First-principles data

| formula | functional | result |
|---|---|---|
| PtTeSe on SnS | r2SCAN+rVV10 with HSE06 band edges | electron barrier from SnS into PtTeSe -1.119 eV |
| Fm-3m Ar(110) on Fm-3m Mg2Ge(110) | r2SCAN+rVV10 | ideal work of separation 0.05 J/m²; smallest cross-interface atomic separation 4.00 angstrom; interfacial dipole energy -0.21 eV |